DFT results

crystal  symmetry  measured  method  remark  result
AcLaTl2SeS3  Pm  -  HSE  -  mass density 6.296 g cm⁻³; average nearest-neighbor distance 3.019 Å; a 7.592 Å; lattice parameter b 4.387 Å; c-axis lattice parameter 7.943 Å; β (conventional cell) 108.7 deg
HfTaNbIr  F-43m  -  r²SCAN  -  mass density 15.51 g cm⁻³; average nearest-neighbor distance 2.819 Å; a 6.511 Å; mean distance d_avg of the 8 nearest atoms from the Hf site 2.819 Å
Cd4SeSPo2  I-4  -  HSE  -  mass density 6.280 g cm⁻³; average nearest-neighbor distance 2.670 Å; a 6.393 Å; c-axis lattice parameter 12.66 Å; average nearest-neighbor distance around S (CN = 4) 2.574 Å; average nearest-neighbor distance around Se (CN = 4) 2.675 Å
TaWPd2  P4mm  -  r²SCAN  -  mass density 15.12 g cm⁻³; average nearest-neighbor distance 2.699 Å; a 3.281 Å; c-axis lattice parameter 5.891 Å; mean distance d_avg of the 14 nearest atoms from the W site 2.930 Å
ZnSnP2  R3m  ZnSnP2 (chalcopyrite, I-42d): density = 4.53 g/cm³ (from lattice constants)  r²SCAN  -  mass density 4.512 g cm⁻³; average nearest-neighbor distance 2.414 Å; a 4.001 Å; c-axis lattice parameter 19.60 Å; mean distance d_avg of the 4 nearest atoms from the P site 2.464 Å
In2S2Te  I41md  -  r²SCAN  doubtful: two programs disagree under PBEsol  mass density 4.348 g cm⁻³
Ta2GaB  R3m  -  r²SCAN  -  mass density 12.36 g cm⁻³; average nearest-neighbor distance 2.369 Å; a 3.164 Å; c-axis lattice parameter 20.57 Å; mean distance d_avg of the 6 nearest atoms from the B site 2.220 Å
MgTi2W  P4/mmm  -  r²SCAN  -  mass density 7.101 g cm⁻³; average nearest-neighbor distance 2.779 Å; a 3.244 Å; c-axis lattice parameter 6.753 Å; mean distance d_avg of the 8 nearest atoms from the W site 2.703 Å
ZnGa3Y4  Imm2  -  GGA-PBEsol  -  mass density 5.727 g cm⁻³; average nearest-neighbor distance 2.843 Å; a 6.210 Å; lattice parameter b 10.16 Å; c-axis lattice parameter 5.794 Å; average first-shell bond length around the Y site 3.216 Å
Co7In  Fm-3m  -  r²SCAN  -  mass density 9.065 g cm⁻³; average nearest-neighbor distance 2.575 Å; a 7.284 Å; mean distance d_avg of the 12 nearest atoms from the Co site 2.575 Å
Hg5S3Se2  R3m  -  r²SCAN  -  mass density 7.613 g cm⁻³; average nearest-neighbor distance 2.597 Å; a 4.262 Å; c-axis lattice parameter 52.30 Å; mean distance d_avg of the 4 nearest atoms from the Hg site 2.613 Å
Na2GeBr2Cl2  Cmmm  -  HSE  -  mass density 3.005 g cm⁻³; average nearest-neighbor distance 2.774 Å; a 7.995 Å; lattice parameter b 12.03 Å; c-axis lattice parameter 4.013 Å; average nearest-neighbor distance around Br (CN = 4) 2.913 Å
V5Mo2  I4/mmm  -  r²SCAN  -  mass density 7.643 g cm⁻³; average nearest-neighbor distance 2.614 Å; a 3.035 Å; c-axis lattice parameter 21.07 Å; average first-shell bond length around the V site 2.710 Å
Ag2AuIn  P4/mmm  -  r²SCAN  -  mass density 11.88 g cm⁻³; average nearest-neighbor distance 2.901 Å; a 4.102 Å; c-axis lattice parameter 4.382 Å; mean distance d_avg of the 12 nearest atoms from the Ag site 2.968 Å
MgZnSe2  Pmn21  -  r²SCAN  -  mass density 4.064 g cm⁻³; average nearest-neighbor distance 2.485 Å; a 4.136 Å; lattice parameter b 7.196 Å; c-axis lattice parameter 6.798 Å; mean distance d_avg of the 4 nearest atoms from the Se site 2.517 Å
In2AlPSb2  I-4m2  -  r²SCAN  -  mass density 4.907 g cm⁻³; average nearest-neighbor distance 2.638 Å; a 4.387 Å; c-axis lattice parameter 18.67 Å; mean distance d_avg of the 4 nearest atoms from the P site 2.607 Å
Ba2MgS3  P-3m1  -  r²SCAN  -  mass density 4.004 g cm⁻³; average nearest-neighbor distance 2.964 Å; a 4.245 Å; c-axis lattice parameter 10.50 Å; mean distance d_avg of the 6 nearest atoms from the Ba site 3.135 Å
Ag4InGa3Sb4  Pm  -  GGA-PBEsol  -  mass density 8.073 g cm⁻³; average nearest-neighbor distance 2.856 Å; a 6.648 Å; lattice parameter b 5.710 Å; c-axis lattice parameter 6.733 Å; β (conventional cell) 90.69 deg
YAgIn5  P4/mmm  -  r²SCAN  -  mass density 7.443 g cm⁻³; average nearest-neighbor distance 2.969 Å; a 4.814 Å; c-axis lattice parameter 7.423 Å; mean distance d_avg of the 8 nearest atoms from the Ag site 2.862 Å
Cd4SnSe5  I4/mmm  -  r²SCAN  -  mass density 6.731 g cm⁻³; average nearest-neighbor distance 2.828 Å; a 4.072 Å; c-axis lattice parameter 28.66 Å; mean distance d_avg of the 6 nearest atoms from the Se site 2.875 Å
CdAl4P4Te  R3m  -  HSE  -  mass density 3.445 g cm⁻³; average nearest-neighbor distance 2.420 Å; a 3.960 Å; c-axis lattice parameter 50.23 Å; mean distance d_avg of the 4 nearest atoms from the Te site 2.725 Å
La2CdCu  Amm2  -  GGA-PBEsol  -  mass density 7.186 g cm⁻³; average nearest-neighbor distance 2.980 Å; a 4.629 Å; lattice parameter b 3.750 Å; c-axis lattice parameter 12.08 Å; mean distance d_avg of the 9 nearest atoms from the Cd site 3.132 Å
HgPb2I4  C2/m  -  r²SCAN  -  mass density 5.173 g cm⁻³; average nearest-neighbor distance 3.359 Å; a 21.00 Å; lattice parameter b 4.604 Å; c-axis lattice parameter 8.032 Å; β (conventional cell) 111.8 deg
KCa2InCl6  R3  -  r²SCAN  -  mass density 2.493 g cm⁻³; average nearest-neighbor distance 2.806 Å; a 7.487 Å; c-axis lattice parameter 18.39 Å; average first-shell bond length around the Cl site 2.884 Å